- NbPt$_{7}$ (Fm-3m): OFR2 (remark: doubtful: it includes the strain energy of another functional's geometry) heat of formation -0.30 eV/atom
- SnGeO$_{2}$ (Pc), (010) in-plane biaxial strain of +1%: DD-RSH-CAM E$_{onset}$ (α = 10 μm⁻¹) 3.927 eV, reflectance R at λ = 589 nm 17.45 %, optical constant n at 589 nm 2.435, extinction coefficient k at 589 nm 0.000, optical constant n at 193 nm 1.764, extinction coefficient k at 193 nm 1.218
- cubic CaSiO3 perovskite (Pm-3m), -4.5% uniaxial strain along [001], other dimensions held: r²SCAN electron band mass 0.57 m_0
- Zn2SnGeP4 (C2), C2 order: HSE ΔE vs. I-4 order 4.006 meV/atom
- As$_{4}$GeS$_{8}$ (F-43m), at 4.5 gigapascals: HSE cell volume per atom 20.7 Å³/atom
- niobium diphosphide (C2/m), (001) in-plane biaxial strain of +1%: GGA-PBEsol E$_{strain}$ 3.073 meV/atom, average in-plane stress (σ$_{xx}$ + σ$_{yy}$)/2 (tensile > 0) 3.132 GPa
- Sr$_{2}$Zn$_{2}$GeSn (P-6m2): SG4 D(E) averaged from about 0.2 eV below to about 0.2 eV above E$_{F}$ 0.290 states/eV per atom
- MoGa$_{12}$ (Im-3): AM05 cell volume per atom 16.4 Å³/atom